Calculations on Ga on Si's site near the interface of SiO2 on Si(001) (model 3) (1.6 Å into the amorphous SiO2 from interface 2, at a site bonded to 4 O) with DFT (r2SCAN) (remark: one site in one model; shallow levels aren't counted) yield a stable charge state throughout the Si band gap of -1 e.
With DFT (r2SCAN), we obtain for interstitial O near the Si(001)/Si₂N₂O interface (8.2 Å into the Si from interface 1, bonded to 2 Si at charge 0) (remark: one site in one model; shallow levels aren't counted) a stable charge state throughout the Si band gap of 0.00 e.
Calculations on the Si_2O≡Si• dangling bond with added NH₂, near the Al₂O₃/Si(001) interface (0.6 Å deep in Si, interface 2, bottom Si(001)/Al₂O₃ interface) with DFT (r2SCAN) (remark: one site in one model; shallow levels aren't counted; a lower structure may be missing; the passivant also bonds to other atoms) yield a stable charge state throughout the Si band gap of 0.00 e.
With hybrid DFT (HSE06), we obtain for N_Si in the vicinity of the HfO₂/Si(001) interface (1.8 Å deep in Si, interface 1, top HfO₂/Si(001) interface) (remark: one site in one model; shallow levels aren't counted; includes a wider rearrangement of the stack) a stable charge state throughout the Si band gap of -1 e.
With hybrid DFT (HSE06), we obtain for interstitial O near the interface of HfO2/SiO2 on Si(110) (1.6 Å into the amorphous HfO2 from interface 3, the second interface of SiO2 with HfO2, bonded to 2 Hf + 1 O at charge 0, bonded to 3 Hf at charge -2) (remark: one site in one model; shallow levels aren't counted; the defect moves or rebonds away from this site) a stable charge state throughout the Si band gap of -2 e.
With hybrid DFT (HSE06), we obtain for interstitial O near the interface of Hf0.5Zr0.5O2/SiO2 on Si(001) (0.9 Å into the amorphous SiO2 from interface 1, the upper (001) face of Si against SiO2, bonded to 2 Si at charge +1, bonded to 2 Si at charge -2) (remark: one site in one model; shallow levels aren't counted; the defect moves or rebonds away from this site; its depth differs with its charge) a stable charge state throughout the Si band gap of -2 e.
With HISS, we obtain for a regular Si-Si bond with added 2 H near the interface of Si4O5N2 on Si(001) (0.1 Å into the amorphous Si4O5N2 from interface 2) (remark: one site in one model; shallow levels aren't counted) a stable charge state throughout the Si band gap of 0.00 e.